## BaPdS2 (#63), palladium antisite on the barium site
r2SCAN+rVV10 with HSE06 band edges results
(-2/0) defect level above the top of the valence band: 1.19 eV
(-2/0) defect level below the bottom of the conduction band: 0.01 eV

## double perovskite lanthanum zinc titanate, hydrogen at an interstitial site, in the growth that favours it most
r2SCAN with HSE06 band edges results
formation energy for EF in the middle of the band gap: 1.01 eV

## Er4Pt9Al24 (#2), (010) slab, Al-terminated, with PtAl2 beneath and, on the other side, Er-terminated, with PtAl, Al, 2 Al, PtAl, Al, Al, PtAl, 2 Al, Al, PtAl, Er, Al and PtAl2 beneath
r2SCAN meta-GGA results
mean surface energy γ: 1.76 J/m2
mean tensile surface stress averaged over in-plane directions: 1.6 N/m

## Ca6Te5Se (#12), (10-1) slab, Ca-terminated, with Ca4Te5Se beneath
r2SCAN+rVV10 results
direction-averaged surface stress (tensile positive): 0.8 N/m

## Mg2Pt3O8 (#12), vacant platinum site, site 2a at 0 0 0
r2SCAN with HSE06 band edges results
remark: further charges may be stable
N_unpaired (q = 0): 2
N_unpaired (q = -2): 2
N_unpaired (q = -3): 1

## Zn4P6N12S (#217), hydrogen at an interstitial site
r2SCAN with HSE06 band edges results
0–0 transition energy for hole capture starting from charge state -1: 3.31 eV
Franck–Condon relaxation energy on hole trapping by the -1 charge state: 1.82 eV
PL band maximum ħω_max for radiative capture of a VBM hole in charge state -1: 1.49 eV
PL FWHM (300 K, hole capture, initial charge -1): 0.87 eV

## MoO(PO4) (#85), (001) slab, O-terminated, with Mo and 4 O beneath
r2SCAN+U+rVV10 results
calculated surface bandgap Eg: 2.05 eV

## 3R-silver aluminate, carbon replacing oxygen, in equilibrium with the phases into which the crystal would decompose
r2SCAN with HSE06 band edges results
formation energy at the VBM for charge state -2: 14.92 eV

## BeSeO3·H2O (#19), lithium at an interstitial site, in the growth that favours it most
r2SCAN with HSE06 band edges results
remark: further charges may be stable
formation energy at the VBM for charge state +1: -1.47 eV
formation energy at the VBM for charge state 0: 2.24 eV

## Tb4PtGa12 (#229), (110) slab, terminated by half a layer of Ga, with Tb2PtGa2 beneath
r2SCAN meta-GGA results
E_vac − EF: 3.99 eV

## Ag8GeS6 (Pna21), Fe on Ge's site
DD-RSH-CAM results
(-1/0) defect level above the top of the valence band: 0.26 eV
(-1/0) defect level below the bottom of the conduction band: 1.51 eV

## wurtzite aluminum nitride, sulfur diffusing interstitially, q=0
RPA+ on HSE06's orbitals results
remark: this method missed its lab check
3D migration barrier: 1.38 eV

## La3AgSnS7 (#173), (10-10) slab, S-terminated, with S and La beneath
r2SCAN meta-GGA results
calculated surface bandgap Eg: 2.25 eV

## zinc-blende aluminum phosphide (#216), (110) slab, AlP-terminated, with AlP beneath
r2SCAN meta-GGA results
E_surf: 1.04 J/m2

## Sr5Nb4O15 (#165), (0001) slab, Sr-terminated, with 3 O beneath, from the bulk band edges
r2SCAN meta-GGA results
EA: 2.17 eV

## BaSrCu2Se2F2 (#99), vacant copper site, in the growth that favours it most
r2SCAN with HSE06 band edges results
formation energy at the VBM for charge state 0: 0.58 eV
formation energy at the VBM for charge state -1: 0.68 eV